Compound	Symmetry	Case	Method	Remark	Result
Sc2Co3CuAu3	Cm	-	r2SCAN	-	average bond length from Cu to its 13 closest atoms 2.859 Å; average bond length from Au to its 13 closest atoms 2.879 Å
PbSnS2	P1	P substituting for S (PS) (site 2 of 6), 1 out of 12	HSE06	doubtful: this method may have relaxed the cell to another structure than the given one	computed gap between the highest occupied and lowest unoccupied levels 0.000 eV
RhGe4	P3_121	(10-10) facet, 8.9 Å slab	r2SCAN+rVV10	-	γ_surf 1.29 J/m²
Ag5Se	P-62m	-	HSE06	-	computed band gap E_g 0.00 eV
EuPtGe	P2_13	(001) facet, 12.9 Å slab	r2SCAN	-	γ_surf 1.18 J/m²
Sc3IrO	R-3c	(10-10) facet, 7.0 Å slab	r2SCAN	-	mean density of states in a window of roughly ±0.2 eV centred on E_F 0.684 states/eV per atom
Ca2Ag	-	(10-10) film, about 7 Å thick	r2SCAN	-	mean density of states in a window of roughly ±0.2 eV centred on E_F 0.842 states/eV per atom
Sc2PtSn	P2_1/m	(010) facet, 4.4 Å slab	r2SCAN+SOC	doubtful: the gap is so narrow that the bands may be crossed or inverted	computed minimum vertical band gap 0.122 eV
Sr8Pd5Au	I-4	neutral Au interstitial, 28-atom cell, from the pure elements	r2SCAN+D3(BJ)-ATM	doubtful: the cell, or its vacuum, may be too small for this result	formation enthalpy -0.52 eV
Ca3Ag3As2Sb	P31m	Zn substituting for Ag (ZnAg), 1 out of 18	HSE06	doubtful	energy of substitution 0.79 eV
Mn2AlO6	-	(10-10)-oriented slab, film thickness ~8 Å, plane indexed on the ordered lattice, Fe replacing the outermost Mn atoms	HSE06	-	largest atomic spin magnetic moment 2.630 Bohr magnetons
Y4Rh3Pd	P4/mmm	Ir substituting for Rh (site 3 of 3), 1 in 12	r2SCAN	-	energy of substitution -0.13 eV
vacancy-ordered double perovskite Rb2HfCl6	Fm-3m	Te substituting for Hf, 1 in 4	PBEsol	-	energy of substitution 6.28 eV
BaAg2GaGe	P4/nmm	(100) facet, 9.1 Å slab	r2SCAN	-	computed band gap E_g 0.00 eV
Mg3MnO4	Cmmm	Ni substituting for Mn (NiMn), 1 out of 8	PBEsol	-	total magnetic moment per cell 3 Bohr magnetons; largest atomic spin magnetic moment 4.214 Bohr magnetons
Mg2YSnN	P4/mmm	neutral C interstitial, 30-atom cell	r2SCAN	-	max. displacement of host atoms 0.144 Å
β-InSe	-	Au substituting for In (AuIn), 1 out of 16	rVV10	doubtful	energy of substitution 1.65 eV
MnHfF6	R-3	(10-10) facet, 6.7 Å slab	HSE06	-	ionisation energy 8.77 eV
Y3Rh2NiIn3	P-62m	(10-10) facet, 12.8 Å slab	HSE06	-	vacuum work function 3.32 eV
Ti4IrAu	P4/mmm	-	r2SCAN	-	computed band gap E_g 0.00 eV
NbCuTe2	P2_1/m	(010) facet, 3.8 Å slab	r2SCAN	-	electron affinity 4.43 eV
H3CuZnO3Cl	P2_1/m	neutral H self-interstitial (H_i), 36-atom supercell	Hartree-Fock	-	total magnetic moment per cell 3 Bohr magnetons; largest atomic spin magnetic moment 0.936 Bohr magnetons
ZrS2I2	C2/m	-	HSE06+D3	-	cell volume per atom 32.3 Å3/atom
LiYI4	P2/m	free-standing 2D crystal, 2 ML	rev-vdW-DF2	-	electron affinity 4.29 eV
Nb5Ge	Cmmm	(010) facet, 13.5 Å slab	r2SCAN+SOC	-	mean density of states in a window of roughly ±0.2 eV centred on E_F 1.038 states/eV per atom
MgLa2RhO6	P21/c	(010) surface, 8.4 Å film	HSE06	doubtful: this k-mesh is coarse for a metal	electron affinity 4.68 eV
CoPdNi4	P3m1	-	EAM (force field)	-	incompressibility 166 GPa
CoIn6	P4/mmm	-	BEEF-vdW	-	mean density of states in a window of roughly ±0.4 eV centred on E_F 0.617 states/eV per atom
LiCdInSe3	P1	-	MACE-MPA-0 (machine-learned potential)	-	G_H 14.01 GPa; E_VRH 36.67 GPa; Poisson's ratio from the Hill-averaged bulk and shear moduli 0.309; polycrystalline longitudinal sound velocity 3.294 km s⁻¹; aggregate shear-wave velocity V_S 1.733 km s⁻¹; elastic-constant Debye temperature T_D 190.1 K
Cd6S2Se3Te	P31m	-	MACE-MPA-0 (machine-learned potential)	without LO-TO splitting	highest Γ-point phonon frequency 249 cm-1
MgSc4In3	Pmma	Ta substituting for Sc (site 2 of 2), 1 in 16	HSE12s	-	mean density of states in a window of roughly ±0.4 eV centred on E_F 0.576 states/eV per atom
RuNiGe4	I4/mcm	Ga substituting for Ge (GaGe), x_Ga = 12.5%	HSE06	-	mean density of states in a window of roughly ±0.4 eV centred on E_F 0.303 states/eV per atom